| Formula | Symmetry | Case | experiment | Method | Mean electron effective mass [m_e] |
|---|---|---|---|---|---|
| SnPbTi2O6 | Amm2, #38 | - | - | DFT-PBEsol | 0.88 |
| tetragonal WO3 | P4/ncc | +1.5% uniaxial strain along [001], other dimensions held | unstrained WO3 (P21/c): electron mass = 0.9 m_e (298 K, approximate value) | WC | 0.24 |
| C6H5AsO3 | P21/m, #11 | P = 1 GPa | - | DFT (LDA) | 2.14 |
| C16H11N3 | P-1, #2 | P = 4 GPa | - | DFT (LDA) | 3.64 |